## Sr4Ca3Mg (P4/mmm), (101) slab, terminated by a half layer of Mg over Sr
r²SCAN results
displacement of surface magnesium atoms away from the middle of the slab: -0.16 angstrom

## MnCo2 (Cmcm), (021) slab, terminated by Mn over Co
r²SCAN results
displacement of surface manganese atoms away from the middle of the slab: 0.04 angstrom

## KAuO2 (Pmmm), (011) slab, terminated by O over KAu
r²SCAN results
displacement of surface oxygen atoms away from the middle of the slab: -0.24 angstrom

## Cr3C2 (Pnma), (100) slab, terminated by Cr over C
r²SCAN results
displacement of surface chromium atoms away from the middle of the slab: -0.14 angstrom

## Na2LiGaAs2 (Cmce), (130) slab, terminated by Na over As, Na, LiGa, As, Na and As
r²SCAN results
displacement of surface sodium atoms away from the middle of the slab: -0.16 angstrom

## MoO2(NO3)2 (P21/c), (001) surface, ending in O over N
r²SCAN+rVV10 results
displacement of surface oxygen atoms away from the middle of the slab: -0.12 angstrom

## ordered Cd0.5Zn0.5Se (I-42d), (102) slab, terminated by Se over Cd2Zn2Se2
r²SCAN+rVV10 results
displacement of surface selenium atoms away from the middle of the slab: 0.18 angstrom

## Ca2Fe9O13 (C2/m), (001) slab, terminated by a half layer of O over Fe
r²SCAN results
displacement of surface oxygen atoms away from the middle of the slab: -0.23 angstrom

## C4H14MnN8O6 (P-1), (111) slab, terminated by H (out of CH3N) over O, a half layer of H, a half layer of H, a half layer of H, O, N, CH2N (out of CH3N) and CH
r²SCAN+rVV10 results
displacement of surface hydrogen atoms away from the middle of the slab: -0.43 angstrom

## LaMnN2 (Pmmn), (101) slab, terminated by La over MnN
r²SCAN results
remark: The ionisation energy lies outside the usual range, so it may be wrong
displacement of surface lanthanum atoms away from the middle of the slab: -0.09 angstrom

## Sc6O (P-31m), (2-1-11) slab, terminated by 3 Sc over O
r²SCAN results
displacement of surface scandium atoms away from the middle of the slab: -0.11 angstrom

## C14H6K2O18Tb2 (P-1), (01-1) slab, terminated by H (out of HO) over a half layer of H, K, O, O (out of HO) and H
r²SCAN+rVV10 results
displacement of surface hydrogen atoms away from the middle of the slab: -0.47 angstrom

## LaMg2ZnP3 (P63/mmc), (10-10) surface, ending in Mg2P (out of Mg2ZnP3) over ZnP2 (out of Mg2ZnP3) and 2 La
r²SCAN results
displacement of surface magnesium atoms away from the middle of the slab: -0.47 angstrom
displacement of surface phosphorus atoms away from the middle of the slab: -0.02 angstrom

## C6H4CuN5 (P-1), (122) slab, terminated by CuN over N
r²SCAN+rVV10 results
displacement of surface nitrogen atoms away from the middle of the slab: -0.13 angstrom
displacement of surface copper atoms away from the middle of the slab: -0.66 angstrom

## Ba6PdAg (P-31c), (10-10) slab, terminated by Ba4Ag over Ba4Pd2
r²SCAN results
displacement of surface barium atoms away from the middle of the slab: -0.05 angstrom
displacement of surface silver atoms away from the middle of the slab: 0.13 angstrom

## Bi2AlSe2BrCl4 (P-1), (001) surface, ending in half a plane of Cl over Al, 2 Cl, half a plane of Cl and Se
r²SCAN+rVV10 results
displacement of surface chlorine atoms away from the middle of the slab: -0.09 angstrom

## ordered Y3GeTe1.5S0.5 (C2/m), (11-2) slab, terminated by 3 Y over Ge2Te3S
r²SCAN+rVV10 results
displacement of surface yttrium atoms away from the middle of the slab: -0.21 angstrom

## celsian (BaAl2Si2O8), (11-1) slab, terminated by AlSi over 2 O
r²SCAN results
displacement of surface aluminum atoms away from the middle of the slab: -0.54 angstrom
displacement of surface silicon atoms away from the middle of the slab: -0.50 angstrom

## Y3PTe2 (C2/m), (001) surface, ending in half a plane of Te over 3 Y
r²SCAN+rVV10 results
displacement of surface tellurium atoms away from the middle of the slab: -0.02 angstrom

## BaFe2IrO6(O2) (P-1), (001) slab, terminated by a half layer of Ba over O
r²SCAN results
displacement of surface barium atoms away from the middle of the slab: -0.24 angstrom

## palmierite-type Ba3Nb2O8, (01-15) slab, terminated by O over 2 O
r²SCAN results
displacement of surface oxygen atoms away from the middle of the slab: -0.14 angstrom

## CrB-type VB, (110) slab, terminated by V over B
r²SCAN results
displacement of surface vanadium atoms away from the middle of the slab: -0.19 angstrom

## spinel ZnCr2S4, (110) slab, terminated by a half layer of S over a half layer of Cr, a half layer of S and ZnCrS2
r²SCAN results
displacement of surface sulfur atoms away from the middle of the slab: 0.03 angstrom

## Sc2Se3 (C2/c), (10-1) slab, terminated by Sc2Se3 over Sc2Se3
r²SCAN results
displacement of surface scandium atoms away from the middle of the slab: -0.11 angstrom

## NbOI2 (C2), (401) surface, ending in I over I, NbO, I and NbO
r²SCAN+rVV10 results
displacement of surface iodine atoms away from the middle of the slab: -0.51 angstrom

## Li2BaMg2Si2 (R-3m), (0001) slab, terminated by a half layer of Ba over Si
r²SCAN results
displacement of surface barium atoms away from the middle of the slab: -0.35 angstrom

## Ti5Si3B (P63/mcm), (10-10) slab, terminated by Si over Ti
r²SCAN results
displacement of surface silicon atoms away from the middle of the slab: -0.05 angstrom

## SrCu2Ga5 (Immm), (100) surface, ending in SrCu2Ga5 over SrCu2Ga5
r²SCAN results
displacement of surface strontium atoms away from the middle of the slab: 0.09 angstrom
displacement of surface gallium atoms away from the middle of the slab: 0.07 angstrom
displacement of surface copper atoms away from the middle of the slab: -0.09 angstrom

## Ti3Rh2Pt (Cmmm), (110) surface, ending in half a plane of Pt over Ti
r²SCAN results
displacement of surface platinum atoms away from the middle of the slab: -0.22 angstrom

## RuSi2 (Cmce), (110) slab, terminated by Si over Si and Si
r²SCAN results
displacement of surface silicon atoms away from the middle of the slab: -0.24 angstrom

## BaZnP2O7 (P-1), (010) slab, terminated by ZnO2 over O
r²SCAN results
displacement of surface oxygen atoms away from the middle of the slab: -0.11 angstrom
displacement of surface zinc atoms away from the middle of the slab: -0.48 angstrom

## Sr4Pd5P5 (Cmcm), (010) slab, terminated by Pd over P
r²SCAN results
displacement of surface palladium atoms away from the middle of the slab: -0.29 angstrom